Calculated properties

According to LDA, a neutral vacancy on the rhodium sublattice in Ga5RhSc (P4/mmm, no. 123) (supercell size: 28 atoms) has a density of states within about 0.4 eV of the Fermi level of 0.355 states/eV per atom.